Simulation summary

With PBEsol on HSE06 geometries, we obtain for the complex formed by an O vacancy and a Ba atom occupying a Hf lattice site in monoclinic HfO2 (charge -3, spin 1/2, on the O site with 3 Hf at a mean 2.08 Å, about C1 symmetry, nucleus: Hf with 7 O at 2.05 to 2.24 Å, 3.49 Å from the atom with the most spin) (remark: hardly checked against measurements for such a metal; the orbital term is left out, and may be large; the isotropic part lacks core polarization) an isotropic component of the ¹⁷⁷Hf hyperfine tensor of 11.0 MHz and a ¹⁷⁷Hf anisotropic hyperfine parameter b (A∥ = a + 2b) of 0.48 MHz.
Calculations on polar orthorhombic (Pca21) HfO2 with uncompensated vacancies on 3.12% of the O sites ((001) film at -2% biaxial strain, Hf32O62 cell, uniform polarization reversal through the tetragonal structure) with DFT-r2SCAN (remark: the same calculation in r2SCAN+rVV10 missed its lab check; real films switch at far lower fields) yield an intrinsic Ec from the steepest slope of the path (forward) of 19.4 MV/cm and an intrinsic coercive field from max. dE/dP along the path, backward switching of 19.4 MV/cm.
With DD-PBE0 on HSE06 geometries, we obtain for the complex formed by a N atom occupying an O lattice site and a La atom occupying a Zr lattice site in tetragonal ZrSiO4 in I41/amd, #141 (charge +1, spin 1/2, about C1 symmetry, nucleus: Si with 3 O at 1.59 to 1.60 Å and 1 N at 1.81 Å, 1.81 Å from the atom with the most spin) (remark: a lower, rearranged state exists) a Voronoi spin population of the atom of 0.004 electrons.
With r²SCAN with half a core hole, we obtain for an O atom (neighbours Ga at 1.88 Å (which has 4 O), Zn at 1.98 Å (4 O), Zn at 2.15 Å (5 O), In at 2.23 Å (6 O)) in amorphous mixed oxide of indium, gallium and zinc in the atomic proportions 2:1:1 (defect-free quenched configuration #8, spectral broadening 1 eV, measured ZnO peak used as the energy calibration standard) (remark: such values missed their lab check; a learned potential made the glass) an O K-edge absorption threshold (taken at a cross-section of 0.25 Mb) of 532.18 eV, an O K-edge XAS intensity-weighted average energy (IWAE, 528–548 eV) of 539.01 eV, an O K-edge XAS peak position (1st of 3 peaks) of 534.6 eV, an absorption peak position E_peak at the O K edge (peak 2 of 3) of 538.7 eV and an O K-edge absorption peak energy (3rd of 3 peaks) of 541.3 eV.
With r²SCAN with a full core hole, we obtain for an O atom (neighbours Ga at 1.88 Å (which has 5 O), Zn at 1.97 Å (4 O), Zn at 2.01 Å (4 O), Ga at 2.06 Å (5 O)) in amorphous In-Ga-Zn oxide (In:Ga:Zn = 2:3:1) (defect-free, quenched sample 5, 1 eV broadening, energy scale calibrated to ZnO's measured peak) (remark: not checked against measurements; a learned potential made the glass) a X-ray absorption cross-section σ at O K-edge peak 1 of 4 of 1.36 Mb, a cross section at the 2nd of 4 maxima in the O K-edge NEXAFS of 0.90 Mb, an oxygen K-edge X-ray absorption cross section at peak 3 of 4 of 0.64 Mb and a peak absorption cross section σ_peak at the oxygen K edge (4th peak out of 4) of 0.46 Mb.
Calculations on the complex formed by a N atom occupying an O lattice site and a Hf atom occupying a Si lattice site in quartz (SiO2) in P3221, #154 (charge +1, spin 1, about C1 symmetry, nucleus: Hf with 5 O at 1.88 to 2.86 Å and 1 N at 2.33 Å, part of the defect, 2.33 Å from the atom with the most spin) with DD-PBE0 on HSE06 geometries (remark: the isotropic part lacks core polarization) yield an isotropic component of the ¹⁷⁷Hf hyperfine tensor of -22.7 MHz and a ¹⁷⁷Hf anisotropic hyperfine parameter b (A∥ = a + 2b) of -0.50 MHz.
With HSE06 ΔSCF on r²SCAN geometries, we obtain for the complex formed by a Sr atom occupying a La lattice site and a F atom occupying an O lattice site in hexagonal La2O3 (charge 0, on the O site with 6 La at 2.73 Å, atom: Sr with 6 O at 2.40 to 2.85 Å and 1 F at 2.80 Å, part of the defect) (remark: such values missed their lab check, which had only other elements) a Sr 3d core-level binding energy shift relative to substitutional Sr on the La site in charge state -1 of 0.24 eV.
With DFT-r2SCAN, we obtain for La diffusing by the vacancy mechanism in hexagonal Ti2AlC in P63/mmc, #194 (on the Al sublattice, in a pair with one Al vacancy) (remark: this method missed its lab check) a Q at fixed vacancy concentration of 0.27 eV.
Calculations on the gas-phase protolysis Rh(EtCp)(CO)2 + CH3CH2OH → Rh(CH3CH2O)(CO)2 + EtCpH (EtCpH: 1-ethylcyclopentadiene) with ωB97M-V//ωB97X-D3(BJ) (remark: this method missed its lab check on transition metals' reaction enthalpies) yield a heat of reaction ΔH at 298 K of 151.7 kJ mol⁻¹, a ΔG_rxn (100 °C, 1 bar) of 146.9 kJ mol⁻¹, a ΔG_rxn (200 °C, 1 bar) of 145.5 kJ mol⁻¹, a ΔG_rxn (300 °C, 1 bar) of 144.2 kJ mol⁻¹ and a ΔG_rxn (400 °C, 1 bar) of 142.8 kJ mol⁻¹.
Calculations on diamond(111), with one H on each top C atom, after replacing 18.3 H per nm² by Cl (0.88 nm² cell) with r²SCAN+rVV10 (remark: a rebuilt layer, which a real surface needn't reach; from a provisional projection) yield an ICOHP prior to modification, averaged over the intact C–C back bonds of a lifted surface C that ends up bound to 1 added Cl of -10.78 eV and a mean ICOHP of unbroken backbonds to C after surface modification (lifted surface C bound to 1 of the added Cl atoms) of -11.40 eV.
With rev-vdW-DF2//r²SCAN+rVV10, we obtain for SiMe3Cl adsorbed on bare amorphous Al2O3 (coverage 0.90 per nm², reacted: split into SiC3H9 (on O) and Cl (on Al), 1 Si-Cl bond opened) (remark: not checked against measurements; one small patch, and a learned potential made the glass; other products may be lower) an E_ads for reactive adsorption from the gas phase (negative if exothermic) of -2.18 eV.
With DFT-r2SCAN, we obtain for an O atom (bonded to 3 Ga; 2.71 Å from the defect) at interstitial H (charge +1; as a hydroxyl; nearest metals Ga at 2.4 Å, Ga at 2.6 Å, Ga at 2.7 Å, In at 2.8 Å and In at 2.9 Å) in non-crystalline In-Ga oxide of metal composition In:Ga = 1:5 (remark: such values missed their lab check; a learned potential made the glass) a C_Q(¹⁷O) of 4.69 MHz and an electric field gradient asymmetry parameter of 0.57.
Calculations on an ordered monolayer of the carboxylic acid C13H26O2 (R-COOH → RCOO* + ½ H2, R = dodecyl) on bare Ir(111) (5.24 molecules per nm², 1 per cell) with BEEF-vdW on rev-vdW-DF2 geometries (remark: not checked against measurements) yield a work function of the bare surface of 5.72 eV.
Calculations on an O atom (bonded to 1 In and 2 Ga; 3.38 Å from the defect) at an O vacancy (charge 0; the missing O was bonded to 3 In and 1 Ga; nearest metals Ga at 1.6 Å, In at 1.8 Å, In at 2.6 Å, In at 2.7 Å and Ga at 3.2 Å) in amorphous mixed oxide of indium, gallium and zinc in the atomic proportions 1:4:1 with DFT-r2SCAN (remark: such values missed their lab check; a learned potential made the glass) yield a C_Q(¹⁷O) of 6.43 MHz and an electric field gradient asymmetry parameter of 0.50.
Calculations on an O atom (bonded to 1 In, 1 Ga and 1 Zn; 3.19 Å from the defect) at an O vacancy (charge 0; the missing O was bonded to 4 In; nearest metals In at 1.7 Å, In at 2.1 Å, In at 2.1 Å, In at 2.3 Å and Ga at 3.3 Å) in amorphous mixed oxide of indium, gallium and zinc in the atomic proportions 3:2:1 with DFT-r2SCAN (remark: such values missed their lab check; a learned potential made the glass) yield a C_Q(¹⁷O) of 4.06 MHz and an electric field gradient asymmetry parameter of 0.43.
Calculations on F⁻-mediated splitting of Si(OSiH3)(OH)2-OSiH3 (SiO2 model cluster) at its Si–O bond under aqueous conditions (4 added explicit waters, c(etchant) = 1 mol/L, along the associative path) with LC-ωPBE-D3(BJ)/SMD//B3LYP-D4 (remark: this method missed its lab check) yield a Gibbs energy of activation at 25 °C taken as the largest increase from the reactants or any preceding minimum of 69.7 kJ mol⁻¹ and a common logarithm of the transition-state theory (TST) rate per bond per second in 1 molar etchant at 25 °C of 0.6.